crystal & symmetry & theory & result \\
\hline
Ag$_{12}$In$_2$Sn & I4/m & PET-OMat-S (machine-learned potential) & single-crystal elastic constant C44 34.39 GPa; maximum phonon frequency at Γ (simulation cell) 133.2 1/cm; mixing enthalpy with respect to I4/m Ag$_4$In and I4/m Ag$_4$Sn 2.002 meV/atom; Hill-averaged Poisson ratio 0.400; longitudinal acoustic velocity (polycrystalline average) 3.282 km s⁻¹; polycrystalline transverse sound velocity 1.339 km s⁻¹ \\
Hf$_2$NbC$_3$ & I4/mmm & PET-OMAD-S (machine-learned potential) & single-crystal elastic constant C44 132.3 GPa; Hill-averaged Poisson ratio 0.227; longitudinal acoustic velocity (polycrystalline average) 6.401 km s⁻¹; polycrystalline transverse sound velocity 3.805 km s⁻¹; Debye temperature (elastic) 551.2 K \\
Mg4RhNi & P4/mmm & PET-OMat-S (machine-learned potential) & single-crystal elastic constant C44 54.19 GPa; Hill-averaged Poisson ratio 0.237; longitudinal acoustic velocity (polycrystalline average) 5.165 km s⁻¹; polycrystalline transverse sound velocity 3.031 km s⁻¹; Debye temperature (elastic) 389.0 K \\
Sc$_2$FeIn & P4/mmm & PET-OMat-S (machine-learned potential) & single-crystal elastic constant C44 47.99 GPa; Hill-averaged Poisson ratio 0.275; longitudinal acoustic velocity (polycrystalline average) 4.936 km s⁻¹; polycrystalline transverse sound velocity 2.751 km s⁻¹; Debye temperature (elastic) 343.2 K \\